DFT results

La3Ru2Ge3 (Cmcm) / r²SCAN / theoretical density: 7.54 g/cm3 / energy above the lowest-energy combination of other phases: 81 meV/atom / E_coh: 5.23 eV/atom / total DOS at the Fermi energy: 0.68 per eV per atom
Ba3Al2Te6 (C2/c) / r²SCAN+rVV10 / theoretical density: 5.04 g/cm3 / energy above the lowest-energy combination of other phases: 28 meV/atom / E_coh: 4.07 eV/atom
dicesium sulfide (Fm-3m) / r²SCAN / theoretical density: 3.64 g/cm3 / energy above the lowest-energy combination of other phases: -160 meV/atom / E_coh: 2.67 eV/atom [experimental value: Cs2S (Pnma): density 4.19 g/cm³ (direct density measurement), cohesive energy 2.74 eV per atom (heats of formation)]
La2Os2I (P63/mmc) / r²SCAN+rVV10 / theoretical density: 9.10 g/cm3 / energy above the lowest-energy combination of other phases: -40 meV/atom / E_coh: 6.08 eV/atom / total DOS at the Fermi energy: 1.17 per eV per atom
KZnAs (P-6m2) / r²SCAN / theoretical density: 3.76 g/cm3 / energy above the lowest-energy combination of other phases: 9 meV/atom / E_coh: 2.33 eV/atom
Pt4Cu3In (Im-3m) / r²SCAN / theoretical density: 15.60 g/cm3 / E_coh: 4.84 eV/atom / total DOS at the Fermi energy: 0.195 per eV per atom
NaNiSb2 (P-3m1) / r²SCAN / theoretical density: 5.73 g/cm3 / E_coh: 3.04 eV/atom / total DOS at the Fermi energy: 0.242 per eV per atom
V6GaSi (Pm-3) / r²SCAN / theoretical density: 6.39 g/cm3 / E_coh: 4.81 eV/atom / total DOS at the Fermi energy: 1.01 per eV per atom